Within LDA, ordered AgInSe1.5S0.5 (space group Pm, monoclinic) (remark: doubtful: it includes the strain energy of another functional's geometry) is found to have an energy of mixing from AgInS2 and AgInSe2 in the Pmn21 structure of -1.772 meV/atom.